Calculated properties

| formula | space group | case | observed | functional | result |
|---|---|---|---|---|---|
| Mg2Ag3Cd3 | P-6m2 | Ga substituting for Cd, 1 in 9 | - | DFT (r2SCAN) | unit-cell parameter a 6.034 Å; unit-cell edge length c 4.743 Å; average nearest-neighbor distance at the 12-coordinate dopant site 2.961 Å; relative variation of the volume per atom -0.807 % |
| PtPd6Cu | P4/mmm | - | - | DFT (r2SCAN) | unit-cell parameter a 3.877 Å; unit-cell edge length c 7.750 Å |
| Gd3SnO | C222 | Si-for-Sn substitution, substitution level 1/6 | - | DFT-PBEsol | unit-cell parameter a 6.720 Å; unit cell dimension b 6.726 Å; unit-cell edge length c 4.720 Å; average nearest-neighbor distance at the 12-coordinate dopant site 3.303 Å; relative variation of the volume per atom -1.130 % |
| Zr2WVC4 | R3m | - | - | DFT (r2SCAN) | unit-cell parameter a 3.190 Å; unit-cell edge length c 30.68 Å; mass density 8.575 g/cm3; avg. NN distance r_NN 2.216 Å; minimum distance between any two atoms 2.138 Å |
| Al5As4Sb | Imm2 | - | - | DFT (r2SCAN) | unit-cell parameter a 4.084 Å; unit cell dimension b 20.44 Å; unit-cell edge length c 5.770 Å |
| AgAl3As2Te2 | P-4m2 | Cu-for-Ag substitution, substitution level 1/4 | - | DFT (r2SCAN) | unit-cell parameter a 4.142 Å; unit-cell edge length c 12.21 Å; average nearest-neighbor distance at the 4-coordinate dopant site 2.596 Å; relative variation of the volume per atom -1.493 % |
| lithium niobite (LiNbO2) | - | Co-for-Nb substitution, 5.56% Co doping | - | DFT (r2SCAN) | unit-cell parameter a 2.901 Å; unit-cell edge length c 10.41 Å; average nearest-neighbor distance at the 6-coordinate dopant site 2.155 Å; relative variation of the volume per atom -0.341 % |
| Mg2NiSi | P6_3/mmc | - | - | DFT (r2SCAN) | unit-cell parameter a 4.095 Å; unit-cell edge length c 8.582 Å; mass density 3.608 g/cm3; avg. NN distance r_NN 2.553 Å; minimum distance between any two atoms 2.364 Å |
| La3MnRu5Sb6 | Cmm2 | short dopant–dopant distance | - | DFT (r2SCAN) | unit-cell parameter a 6.480 Å; unit cell dimension b 19.52 Å; unit-cell edge length c 10.43 Å; shortest Mn–Mn distance 4.107 Å |
| Ba2F2BrI | P4mm | - | - | hybrid DFT (HSE06) | unit-cell parameter a 4.547 Å; unit-cell edge length c 8.156 Å |
| BeAl2SiN4 | I-42m | Cd-for-Al substitution, substitution level 1/16 | - | DFT (r2SCAN) | unit-cell parameter a 4.233 Å; unit-cell edge length c 8.519 Å; average nearest-neighbor distance at the 4-coordinate dopant site 2.118 Å; relative variation of the volume per atom 1.474 % |
| Hf4TaSSe9 | P1 | - | - | r2SCAN+D3(BJ) | unit-cell parameter a 3.677 Å; unit cell dimension b 7.209 Å; unit-cell edge length c 14.15 Å |
| TaW3S5Se3 | P1 | - | - | r2SCAN+D3(BJ) | unit-cell parameter a 3.258 Å; unit cell dimension b 5.643 Å; unit-cell edge length c 12.96 Å |
| thortveitite-type scandium pyrogermanate | - | Ti-for-Ge substitution, substitution level 1/6 | - | DFT-PBEsol | unit-cell parameter a 6.474 Å; unit cell dimension b 8.735 Å; unit-cell edge length c 4.968 Å; average nearest-neighbor distance at the 4-coordinate dopant site 1.819 Å; relative variation of the volume per atom 0.570 % |
| Ba2Ti3Se8 | C2/m | - | - | DFT (r2SCAN) | unit-cell parameter a 15.44 Å; unit cell dimension b 7.575 Å; unit-cell edge length c 6.647 Å; mass density 4.701 g/cm3; avg. NN distance r_NN 2.636 Å; lattice angle β of the conventional cell 107.4 ° |
| cubic calcium fluoride | - | Nb-for-Ca substitution, 5% Nb doping | - | DFT (r2SCAN) | unit-cell parameter a 5.431 Å; average nearest-neighbor distance at the 8-coordinate dopant site 2.320 Å; relative variation of the volume per atom -0.446 % |
| manganese(II) fluorosulfate | P-3 | - | MnS2O6F2 (phase not stated): density = 2.64 g/cm³ (powder, 296 K, displacement in CCl4) | r2SCAN+D3(BJ) | unit-cell parameter a 5.128 Å; unit-cell edge length c 6.686 Å; mass density 2.760 g/cm3; avg. NN distance r_NN 1.531 Å; mean layer spacing 6.686 Å |
| Fe4CoSi | P4/mmm | - | - | DFT (r2SCAN) | unit-cell parameter a 2.916 Å; unit-cell edge length c 8.049 Å; mass density 7.533 g/cm3; avg. NN distance r_NN 2.447 Å; minimum distance between any two atoms 2.416 Å |
| Cs2RbFeF6 | Fm-3m | Mn-for-Fe substitution, substitution level 1/4 | - | DFT-PBEsol | unit-cell parameter a 9.184 Å; average nearest-neighbor distance at the 6-coordinate dopant site 1.929 Å; relative variation of the volume per atom 0.005 % |
| LaYRu4 | F-43m | Pt-for-Ru substitution, substitution level 1/16 | - | DFT-PBEsol | unit-cell parameter a 7.547 Å; average nearest-neighbor distance at the 6-coordinate dopant site 2.716 Å; relative variation of the volume per atom 0.469 % |
| La2RhPtZn4 | Amm2 | - | - | DFT (r2SCAN) | unit-cell parameter a 7.742 Å; unit cell dimension b 4.119 Å; unit-cell edge length c 10.01 Å |
| γ-InSe | R3m | Mg substituting for Se (site 2 of 2), 1 in 14 | - | r2SCAN+D3(BJ) | unit-cell parameter a 4.021 Å; unit-cell edge length c 24.78 Å; average nearest-neighbor distance at the 3-coordinate dopant site 2.743 Å; relative variation of the volume per atom -2.183 % |
| Ag6GeSO8 | I4_1/amd | Pb-for-Ag substitution (4-fold site), substitution level 1/12 | - | DFT (r2SCAN) | unit-cell parameter a 7.007 Å; unit-cell edge length c 18.59 Å; average nearest-neighbor distance at the 4-coordinate dopant site 2.461 Å; relative variation of the volume per atom 2.361 % |
| A15 Nb3Ge | Pm-3n | Au substituting for Ge, 1 in 8 | - | DFT (r2SCAN) | unit-cell parameter a 5.154 Å; average nearest-neighbor distance at the 12-coordinate dopant site 2.933 Å; relative variation of the volume per atom 0.605 % |